Computed values

crystal	space group	method	result
Ti4IrN2	No. 63	r²SCAN	elastic constant C11 446 GPa; elastic constant C12 154 GPa; elastic constant C13 125 GPa; elastic constant C22 395 GPa; elastic constant C23 160 GPa; elastic constant C33 378 GPa
VCu2Zn3	No. 123	r²SCAN	elastic constant C11 207 GPa; elastic constant C12 63.5 GPa; elastic constant C13 110 GPa; elastic constant C33 180 GPa; elastic constant C44 108 GPa; elastic constant C66 31.9 GPa
ZnInMoO4	No. 74	r2SCAN+U	elastic constant C11 268 GPa; elastic constant C12 114 GPa; elastic constant C13 137 GPa; elastic constant C22 202 GPa; elastic constant C23 124 GPa; elastic constant C33 252 GPa
MgB2S4O16	No. 15	r²SCAN	elastic constant C46 4.2 GPa
MgHg2Te3	No. 9	r2SCAN+rVV10	elastic constant C11 62.3 GPa; elastic constant C12 32.3 GPa; elastic constant C13 28.7 GPa; elastic constant C22 62.6 GPa; elastic constant C23 28.8 GPa; elastic constant C33 67.5 GPa
Ba3Sn4Bi	No. 140	r²SCAN	elastic constant C11 67.1 GPa; elastic constant C12 16.6 GPa; elastic constant C13 10.2 GPa; elastic constant C33 60.7 GPa; elastic constant C44 8.2 GPa; elastic constant C66 25.3 GPa
K3NO4	Pnma	r²SCAN	elastic constant C11 75.7 GPa; elastic constant C12 30.7 GPa; elastic constant C13 34.7 GPa; elastic constant C22 64.2 GPa; elastic constant C23 28.4 GPa; elastic constant C33 53.8 GPa
Fe2Pt	No. 12	r²SCAN	elastic constant C11 242 GPa; elastic constant C12 202 GPa; elastic constant C13 139 GPa; elastic constant C22 213 GPa; elastic constant C23 182 GPa; elastic constant C33 267 GPa
BaCuZn2F8	No. 2	r²SCAN	elastic constant C24 -11.0 GPa; elastic constant C25 2.5 GPa; elastic constant C26 -14.2 GPa; elastic constant C34 -7.4 GPa; elastic constant C35 -2.8 GPa; elastic constant C36 -3.3 GPa
NpS2Cl2	No. 12	r2SCAN+rVV10	elastic constant C44 8.7 GPa; elastic constant C55 6.1 GPa; elastic constant C66 17.6 GPa; elastic constant C15 0.4 GPa; elastic constant C25 -0.3 GPa; elastic constant C35 -0.4 GPa
NdAsS	No. 62	r²SCAN	elastic constant C11 152 GPa; elastic constant C12 39.1 GPa; elastic constant C13 43.3 GPa; elastic constant C22 169 GPa; elastic constant C23 54.5 GPa; elastic constant C33 151 GPa
Gd3FeO6	No. 36	r2SCAN+U	elastic constant C11 241 GPa; elastic constant C12 82.0 GPa; elastic constant C13 91.9 GPa; elastic constant C22 232 GPa; elastic constant C23 90.9 GPa; elastic constant C33 289 GPa